Computed values

With DFT-r2SCAN, we obtain for MoCu3Co2 (P-6m2) an electronic DOS in a window of about ±0.2 eV centered on the Fermi energy of 0.596 states/eV per atom, a near-E_F spin polarization of -33.41 % and a highest spin moment of any atom of 2.039 μB. With SevenNet-l3i5 (machine-learned potential), we obtain for Na1 O2 Ta1 (R3m) a bulk modulus of 210 GPa. With PBEsol+U+SOC, we obtain for Al3 Cu1 P2 S2 (P-4m2) a directionally averaged hole effective mass (harmonic mean) of 0.452 m₀, an arithmetic mean of the Voigt and Reuss shear moduli of 39.16 GPa, a Young's modulus (Voigt–Reuss–Hill average) of 101.8 GPa, a C11 of 151.4 GPa and a C12 of 39.78 GPa. With DFT-r2SCAN, we obtain for Mn2 Ni3 Pt3 (Cm) (remark: not the ground state) a density of 13.40 g cm⁻³, a mean nearest-neighbor separation of 2.550 Å, a lattice constant a of 16.99 Å, a b-axis lattice constant of 2.724 Å, a unit cell dimension c of 4.682 Å and a β (conventional cell) of 94.75 degrees. Calculations on Mn1 Rh1 Te1 (F-43m) with DFT-HSE06 (remark: doubtful: it includes the strain energy of another functional's geometry) yield an enthalpy of formation of -0.6 eV per atom. With DFT-PBEsol, we obtain for Al2 Ge1 La2 Pb3 (P3m1) a lattice constant a of 4.843 Å, a unit cell dimension c of 10.83 Å, a density of 7.744 g cm⁻³, a mean nearest-neighbor separation of 2.943 Å, a shortest Pb–neighbor distance in the first coordination shell of 2.809 Å and a distance from Pb to its farthest first-shell neighbor of 2.867 Å. Calculations on Ba2 La1 O6 Ta1 (C2/m) (-0.5% [100] uniaxial strain) with DFT-r2SCAN (remark: doubtful) yield an electron band mass of 0.77 m₀. With SCAN+rVV10, we obtain for Cs1 Na2 Rb1 S1 Se1 (Amm2) (remark: doubtful: it includes the strain energy of another functional's geometry) an enthalpy of formation of -1.3 eV per atom. Calculations on LaAlS3 (R-3c) with MN15 (remark: doubtful: the cells may differ in a second way, such as a distortion that only some of them made, so their differences needn't come from the stated change) yield a calculated E_g^dir of 4.146 eV. Calculations on As3 B2 In2 P1 (Fmm2) with DFT-PBEsol yield an enthalpy of formation of 0.2 eV per atom. Calculations on As1 B2 Bi1 (R3m) (+2% [11-20] uniaxial strain) with DFT-PBEsol yield a strain energy per atom of 3.999 meV/atom and an axial stress under uniaxial loading (tensile positive) of 3.642 GPa. Calculations on F2 H18 N2 Pd1 Si6 (C2/m) with mBEEF (remark: doubtful: it includes the strain energy of another functional's geometry) yield an enthalpy of formation of -0.2 eV per atom.